First-principles data

With transition-state theory on optB88-vdW//r2SCAN+rVV10, we obtain for the reaction O-H* + HfCl4 → O-HfCl3* + HCl at a full inhibitor layer of isopropanol (bound by iPrOH + OH* → C3H7O* + H2O; 5.0 per nm²) on amorphous HfO2 surface with an OH density of 6.7 nm⁻² (at a gas pressure of 10 Pa, in a 1.19 nm² simulation cell) (remark: not checked against measurements; from a constrained structure, not a true saddle; includes a rearrangement of the surface; one patch of a glass that a learned potential made; other bonds change too; with estimated vibrations) a base-10 logarithm of the per-site net rate in s⁻¹ at 150 °C, assuming no competing reactions of -22.6, a base-10 logarithm of the per-site net rate in s⁻¹ at 250 °C, assuming no competing reactions of -18.5 and a base-10 logarithm of the per-site net rate in s⁻¹ at 350 °C, assuming no competing reactions of -15.7.

Calculations on H2 adsorbed on a full inhibitor layer of methanesulfonic acid (bound by MeSO3H → CH3SO3* + ½ H2; 5.6 per nm²) on clean TiN (100) facet (1.78 nm² supercell) with transition-state theory on rev-vdW-DF2//r2SCAN+rVV10 (remark: r2SCAN+rVV10 missed its lab check on layers' densities and losses) yield a log10 k_des (k_des in s⁻¹) for desorption of the intact molecule at 150 °C of 12.9, a log10 k_des (k_des in s⁻¹) for desorption of the intact molecule at 250 °C of 12.9, a log10 k_des (k_des in s⁻¹) for desorption of the intact molecule at 350 °C of 12.8 and a log10 k_des (k_des in s⁻¹) for desorption of the intact molecule at 450 °C of 12.7.